First-principles data

CoNiSi2 (space group P21, monoclinic), As in dilute solid solution | r2SCAN | dilute heat of solution of As: 1.45 eV | As dissolution enthalpy under solute-saturated conditions: 1.61 eV | relaxation volume of the As solute: 4.1 Å³ | enthalpy of solution at saturation relative to that from the pure element: 0.17 eV